Simulation summary

CsCl-type RuSi in Pm-3m, #221
functional: GGA-PBE
formation energy: -0.6 eV/atom
expt.: RuSi (phase not stated): formation enthalpy -67 kJ/mol (298 K)

NbFeSi in Pnma
functional: r2SCAN meta-GGA
magnetic moment: 0.0 μB/atom

(0001)-oriented h-BN surface
functional: r2SCAN+rVV10
semilocal electron affinity: 1.31 eV
semilocal ionisation energy: 6.06 eV
expt.: BN (cubic, F-43m): electron affinity -0.3 eV

GaAs with 2×10¹³ cm⁻³ Zn at +0.315% strain
functional: VASP (r2SCAN)
remark: the next with an even envelope
splitting to the next level: 12.8 meV

SrCa2Bi2 in P-3m1
functional: r2SCAN meta-GGA
calculated band gap: 1.5 eV

rhombohedral BiAlO3 in R3c
functional: r2SCAN+D4, averaged at 300 K
mean hole mass: 2.47 mₑ

ZnPtY in Pnma, #62
functional: r2SCAN meta-GGA
volume: 19 Å³/atom

Ca3Si4 in P2_1/m, #11
functional: r2SCAN meta-GGA
magnetic moment: 0.0 μB/atom

Al3Rb7O8 in I-4m2, #119
functional: HSE06 hybrid DFT
calculated least direct gap: 2.28 eV

InCdAgS3 in P1, #1, compare: mixture
functional: RPBE
volume in RPBE: 26.63 Å³ per atom
formation energy in RPBE: -0.483 eV per atom

Au3InBi in P21/c, (100) surface
functional: r2SCAN+rVV10
work function: 4.1 eV

Be2Na2O3 in P2_1/c, #14
functional: evGW0
calculated band gap: 8.2 eV